First-principles data

Na5AsO4Te (P4/nmm) by PBEsol => bulk modulus 32 GPa
titanium vanadium boride (Ti$_{3}$VB$_{4}$) (#8) by MACE-MPA-0 (machine-learned potential) => bulk modulus 221 GPa
Ag$_{3}$InSn$_{2}$ intermetallic (#63) by PBEsol => bulk modulus 67 GPa
Zr2TiVN4 (R3m) by PBEsol => bulk modulus 285 GPa
FeNi$_{4}$Zn$_{3}$ intermetallic (#123) by PBEsol => bulk modulus 179 GPa
Ga$_{2}$Li$_{2}$SeTe$_{3}$ (#5) by PBEsol => bulk modulus 32 GPa
Ga$_{8}$Ag$_{6}$Pd$_{2}$Sr$_{3}$Ba (#42) by PET-MAD-S 1.6 (machine-learned potential) => bulk modulus 61 GPa
La$_{2}$PtAl intermetallic (#160) by MACE-MPA-0 (machine-learned potential) => bulk modulus 51 GPa